compound, symmetry, case, experiment, functional, remark, result
Ag2Hg2Te3O12, "P2_1/c, #14", -, -, r²SCAN, -, Hg-site Vzz -50.3 ×10²¹ V/m²; quadrupole asymmetry parameter for mercury 0.43; absolute value of eQV_zz/h at the mercury nucleus 471 MHz; maximum mercury nuclear quadrupole resonance (NQR) frequency 242 MHz
Y5Al2Se2, "Cmce, #64", -, -, r²SCAN, -, Al-site Vzz 1.18 ×10²¹ V/m²; quadrupole asymmetry parameter for aluminum 0.03; absolute value of eQV_zz/h at the aluminum nucleus 4.17 MHz; maximum aluminum nuclear quadrupole resonance (NQR) frequency 1.25 MHz; Se-site Vzz 2.38 ×10²¹ V/m²; quadrupole asymmetry parameter for selenium 0.21
BaTa2O6, "P-31m, #162", "lanthanum dopant on a barium site (La_Ba), Δμ at the growth limit of lowest defect ΔHf", -, r2SCAN with HSE06 band edges, -, E_form (EF at midgap) -0.46 eV
RbMnP, "P4/nmm, #129", -, -, r2SCAN with spin–orbit coupling, -, orbital moment μL of Mn for spins parallel to the c axis 0.007 μB; manganese orbital moment m_orb for S ∥ a 0.006 μB
Ba3SiO, C2/m, -, -, r2SCAN+rVV10, -, magnetic moment per atom 0.0 μB per atom
HfRhAu, "I4mm, #107", 197Au Mössbauer spectrum, -, r²SCAN, -, Au quadrupole splitting -2.74 mm/s; Au-site Vzz -25.8 ×10²¹ V/m²; quadrupole asymmetry parameter for gold 0.00
ScAu2, "I4/mmm, #139", -, -, r²SCAN, -, absolute value of eQV_zz/h at the gold nucleus 217 MHz; maximum gold nuclear quadrupole resonance (NQR) frequency 109 MHz
La3IrAl3Si2, "P-62m, #189", -, -, r²SCAN, -, quadrupole asymmetry parameter for lanthanum 0.25; Ir-site Vzz 0.91 ×10²¹ V/m²; quadrupole asymmetry parameter for iridium 0.00
MoO3, "P6_3, #173", -, -, r²SCAN, -, vibrational entropy at 50 K 4.0 J/(mol K)
olivine Li2ZnBr4, -, "neutral zinc monovacancy (V_Zn), Zn-rich limit", -, r²SCAN, -, defect formation energy 4.5 eV
ordered Hf0.5Ti0.5O2, "P2/c, #13", "chromium dopant on a hafnium site (Cr_Hf), Δμ at the growth limit of lowest defect ΔHf", -, r2SCAN with HSE06 band edges, further charges may be stable, E_form (EF at midgap) 1.08 eV
V3P2, "Pnma, #62", -, -, r2SCAN with spin–orbit coupling, -, magnetocrystalline anisotropy K 0.053 MJ/m³; MAE 0.0071 meV per magnetic atom
MnZr6Br12, "R-3, #148", -, -, r2SCAN+rVV10, -, magnetic moment per atom 0.0 μB per atom
LaPt2Au3, P6/mmm, 197Au Mössbauer spectrum, -, r²SCAN, -, Au quadrupole splitting 2.88 mm/s; Au-site Vzz 25.4 ×10²¹ V/m²; quadrupole asymmetry parameter for gold 0.66
SrTb2O4, "Pnma, #62", -, -, r²SCAN, -, Fröhlich α (holes) 5.26; binding energy E_pol of a hole polaron 345 meV
KBrF, I4/mmm, -, -, r2SCAN+rVV10 shifted to the HSE06 gap, -, ideal PCE at 0.5 μm absorber thickness (direct transitions only) 0.5 %
V(110) (Im-3m) on a Bi4Ge3O12(110) (I-43d) substrate, -, -, -, r2SCAN+rVV10 with HSE06 band edges, this method failed a lab check: a barrier's change between two metals on one substrate, electron injection barrier 1.49 eV
CaGa2As2(20-25) (R-3m) on an InSe(0001) (R3m) substrate, -, -, -, r2SCAN+rVV10, -, dipole potential step across the interface -0.87 eV
MnAlGe, "Cm, #8", -, "MnAlGe (tetragonal, P4/nmm): magnetic anisotropy constant = 0.65 MJ/m³", r2SCAN with spin–orbit coupling, -, magnetocrystalline anisotropy K 0.35 MJ/m³; MAE 0.094 meV per magnetic atom
Sr2MnPdO6, R-3, -, -, r2SCAN with spin–orbit coupling, -, orbital moment μL of Mn for spins parallel to the c axis -0.005 μB; orbital moment μL of Pd for spins parallel to the c axis 0.002 μB; manganese orbital moment m_orb for S ∥ a -0.003 μB; palladium orbital moment m_orb for S ∥ a 0.003 μB
NiPt5, P-62m, -, -, r2SCAN with spin–orbit coupling, -, orbital moment μL of Ni for spins parallel to the c axis 0.006 μB; nickel orbital moment m_orb for S ∥ a 0.022 μB
Rh3Au2In8, "Cmmm, #65", -, -, r²SCAN, -, Au-site Vzz 3.10 ×10²¹ V/m²; quadrupole asymmetry parameter for gold 0.01; absolute value of eQV_zz/h at the gold nucleus 41.0 MHz; maximum gold nuclear quadrupole resonance (NQR) frequency 20.5 MHz
2H-WS2, P63/mmc, holes, -, r2SCAN with spin–orbit coupling, "The undoped crystal's own electrons and holes change the coefficient by 10 μV/K or more up to 10¹⁸ per cm³ at 900 K, and the second set's often at heavier doping and lower temperature too. Those values hang on the gap, and on giving electrons and holes the same relaxation time. r2SCAN usually makes a gap too narrow. HSE06 gives these bands a gap of 1.60 eV", (PF/τ)_max (300 K) 4.2 ×10¹⁰ W/(m K² s); (PF/τ)_max (600 K) 13 ×10¹⁰ W/(m K² s)
NiAs-type IrSb, -, "neutral antimony monovacancy (V_Sb), Sb-rich limit", -, r²SCAN, "ends as Ir on Sb's site, 4.8 Å from a vacancy of Ir", variation of the total magnetic moment 0.0 μB
grattarolaite (Fe3O3(PO4)), -, -, -, r2SCAN with spin–orbit coupling, -, orbital moment μL of Fe for spins parallel to the c axis 0.015 μB; iron orbital moment m_orb for S ∥ a 0.015 μB
Cu2HgSnTe4, I-42m, -, -, r2SCAN+rVV10, -, Hg-site Vzz -1.77 ×10²¹ V/m²; quadrupole asymmetry parameter for mercury 0.00
Hf2FePd, "P4/mmm, #123", -, -, r²SCAN, -, mean spins by Hirshfeld partitioning (Fe) 1.69 μB
Pb2CuPuS5, "Cmc2_1, #36", -, -, r²SCAN, -, mean atoms-in-molecules (AIM) charge on Pb 1.13 e; mean atoms-in-molecules (AIM) charge on Cu 0.61 e; mean atoms-in-molecules (AIM) charge on Pu 1.92 e; mean atoms-in-molecules (AIM) charge on S -0.96 e
L12 VCo3, -, -, -, r²SCAN, -, spin-wave stiffness 1350 meV Å²; exchange stiffness 23 pJ/m
Y2Cu2Au, P4/mbm, -, -, r²SCAN, -, Au-site Vzz 24.5 ×10²¹ V/m²; quadrupole asymmetry parameter for gold 0.00; absolute value of eQV_zz/h at the gold nucleus 324 MHz; maximum gold nuclear quadrupole resonance (NQR) frequency 162 MHz
NbAs(001) (I4_1md) on a BaSe3(001) (P-42_1m) substrate, -, -, -, r2SCAN+rVV10, this method failed a lab check: work of separation, ideal work of separation 1.15 J m-2
Se2O5, "P2_1/c, #14", "oxygen monovacancy (V_O), crystallographic site 4e, x/a = 0.21, y/b = 0.61, z/c = 0.88", -, r2SCAN+rVV10 with HSE06 band edges, "From another starting structure this defect rearranged the whole cell, so a lower form exists, its energies are upper limits, and its levels may be wrong", ZPL of the conduction-band-to-defect transition (initial charge state +2) 3.53 eV